Ba4Os3O12 [R-3m], (0001) surface / r2SCAN meta-GGA / surface energy per unit area 0.48 J m-2
D023 ZrAl<sub>3</sub> [I4/mmm] / r2SCAN meta-GGA / shear modulus 91 GPa / Young modulus 214 GPa [experiment: Young's modulus = 196 GPa (tetragonal)]